When Co2GaAl in Fm-3m is calculated with r2SCAN+rVV10, the mean atomic volume is 11.4 Å³ per atom.
We ran HSE06 on Tl2Ta4O11 in #15 and found that its calculated band gap is 3.17 eV.